r²SCAN+rVV10 run on TiW(100) [bcc (100)]/BiF3(010) stack finished: shortest nearest-neighbour distance across the interface = 1.99 angstrom, interfacial dipole energy = -0.97 eV